Computed values

1. ZrPtGe (F-43m): DFT-PBE (remark: without LO-TO splitting) highest Γ-point phonon frequency 203 1/cm
2. ordered GaAs0.75Sb0.25 (Pmm2): CHGNet 0.3.0 (machine-learned potential) (remark: without LO-TO splitting) highest Γ-point phonon frequency 143 1/cm